Computed values

CAM-B3LYP run on SrZrGeO5 (No. 15), V(O)⁰ defect (site 1 of 3), 32-atom host supercell finished: calculated maximum bandgap in the neighbourhood of the Fermi energy = 4.966 eV, calculated highest occupied to lowest unoccupied eigenvalue gap = 3.839 eV
HSE06 run on Ga7As5Sb2 (Imm2), P substituting for Sb, 1 in 4 finished: calculated maximum bandgap in the neighbourhood of the Fermi energy = 0.898 eV, calculated highest occupied to lowest unoccupied eigenvalue gap = 0.898 eV
HSE06 run on In5Al2Sb7 (No. 44), Sn(Sb) defect (site 3 of 4), substituted fraction x = 1/14 finished: calculated maximum bandgap in the neighbourhood of the Fermi energy = 0.345 eV, calculated highest occupied to lowest unoccupied eigenvalue gap = 0.000 eV
TASK run on TiSn2PtS8 (No. 164) finished: calculated maximum bandgap in the neighbourhood of the Fermi energy = 0.773 eV, calculated highest occupied to lowest unoccupied eigenvalue gap = 0.773 eV
HSE06+D3(BJ) run on YInSe3 (No. 156), V(In)⁰ defect, 35-atom host supercell (remark: doubtful: the moment doesn't fit the electron count, so bands are partly filled on this k-mesh) finished: calculated maximum bandgap in the neighbourhood of the Fermi energy = 1.498 eV, calculated highest occupied to lowest unoccupied eigenvalue gap = 0.000 eV, net μ_spin per cell = 0.500 μB, maximum site-projected spin moment = 0.235 μB
TM run on Sc2PbHfO6 (R3), neutral Hf-on-Pb antisite, 40-atom cell finished: calculated maximum bandgap in the neighbourhood of the Fermi energy = 3.004 eV, calculated highest occupied to lowest unoccupied eigenvalue gap = 0.374 eV
TASK run on silicon dioxide (SiO2) (No. 14), B(Si) defect (site 3 of 4), substituted fraction x = 1/16 finished: calculated maximum bandgap in the neighbourhood of the Fermi energy = 8.152 eV, calculated highest occupied to lowest unoccupied eigenvalue gap = 0.294 eV [experimental value: undoped SiO2 (phase not stated): band gap 9.0 eV (indirect)]
revPBE0 run on RuGa2 (No. 70) finished: calculated maximum bandgap in the neighbourhood of the Fermi energy = 1.191 eV, calculated highest occupied to lowest unoccupied eigenvalue gap = 1.191 eV [experimental value: optical gap 0.85 eV (298 K)]
HSE06 run on SrLuCuSe3 (No. 63), S(Se) defect (5-fold site), substituted fraction x = 1/18 finished: calculated maximum bandgap in the neighbourhood of the Fermi energy = 1.994 eV, calculated highest occupied to lowest unoccupied eigenvalue gap = 1.994 eV
HSE06 run on Sb6S4Te5, ultrathin sheet finished: calculated maximum bandgap in the neighbourhood of the Fermi energy = 1.133 eV, calculated highest occupied to lowest unoccupied eigenvalue gap = 1.133 eV
r2SCAN50 run on ZnInPS (R3m) finished: calculated maximum bandgap in the neighbourhood of the Fermi energy = 3.984 eV, calculated highest occupied to lowest unoccupied eigenvalue gap = 3.984 eV
HSE06 run on MgHgZnS3 (No. 156), Sb(Hg) defect (site 2 of 2), substituted fraction x = 1/6 finished: calculated maximum bandgap in the neighbourhood of the Fermi energy = 1.209 eV, calculated highest occupied to lowest unoccupied eigenvalue gap = 0.000 eV
r²SCAN run on GaAl4As2Sb3 (I-4m2), Cd substituting for Ga, 1 in 5 finished: calculated maximum bandgap in the neighbourhood of the Fermi energy = 1.459 eV, calculated highest occupied to lowest unoccupied eigenvalue gap = 0.000 eV
HSE06 run on cubic calcium fluoride, Nb(Ca) defect, dopant: Nb, 12.5% finished: calculated maximum bandgap in the neighbourhood of the Fermi energy = 6.731 eV [experimental value: undoped CaF2 (Fm-3m): band gap 12.0 eV (298 K)]
GFN1-xTB (tight binding) run on GaB4As5 (Cm), Si substituting for Ga, 1 in 5 finished: calculated maximum bandgap in the neighbourhood of the Fermi energy = 0.381 eV, calculated highest occupied to lowest unoccupied eigenvalue gap = 0.000 eV
r2SCAN0 run on Li2TlAlSe4 (No. 82), V(Tl)⁰ defect, 40-atom host supercell (remark: doubtful) finished: calculated maximum bandgap in the neighbourhood of the Fermi energy = 1.892 eV
HSE06 run on Mg2Zn3SSe4 (R3m), neutral Mg vacancy (site 2 of 2), 40-atom cell finished: calculated maximum bandgap in the neighbourhood of the Fermi energy = 1.856 eV, calculated highest occupied to lowest unoccupied eigenvalue gap = 0.075 eV, net μ_spin per cell = 2 μB, maximum site-projected spin moment = 0.315 μB
HSE06 run on ordered Cd0.4Zn0.6Te (No. 8), V(Te)⁰ defect (site 4 of 5), 30-atom host supercell finished: calculated maximum bandgap in the neighbourhood of the Fermi energy = 1.958 eV, calculated highest occupied to lowest unoccupied eigenvalue gap = 1.958 eV [experimental value: Cd0.4Zn0.6Te (alloy, zinc blende, F-43m): optical gap 1.7 eV (film, direct; thermally evaporated, annealed at 400 C in Ar, UV-VIS-NIR spectroscopy)]
BEEF-vdW run on ScTl2InBr6 (No. 146) finished: calculated maximum bandgap in the neighbourhood of the Fermi energy = 2.494 eV, calculated highest occupied to lowest unoccupied eigenvalue gap = 2.494 eV
HSE06 run on Li2MgSi (F-43m) finished: calculated maximum bandgap in the neighbourhood of the Fermi energy = 0.477 eV, calculated highest occupied to lowest unoccupied eigenvalue gap = 0.477 eV
PBEsol run on Cs2SnCl2At2 (No. 139) finished: calculated maximum bandgap in the neighbourhood of the Fermi energy = 1.313 eV, calculated highest occupied to lowest unoccupied eigenvalue gap = 1.313 eV
LDA run on Cs2SnSb2 (No. 15) finished: calculated maximum bandgap in the neighbourhood of the Fermi energy = 0.504 eV, calculated highest occupied to lowest unoccupied eigenvalue gap = 0.504 eV
HSE06+SOC run on ordered K0.4Li0.6I (No. 12), Na(Li) defect (4-fold site), substituted fraction x = 1/9 finished: calculated maximum bandgap in the neighbourhood of the Fermi energy = 4.554 eV, calculated highest occupied to lowest unoccupied eigenvalue gap = 4.554 eV
HISS run on Sb3AsS6, V(As)⁰ defect in a sheet, 40-atom host supercell finished: calculated maximum bandgap in the neighbourhood of the Fermi energy = 1.115 eV, maximum site-projected spin moment = 0.106 μB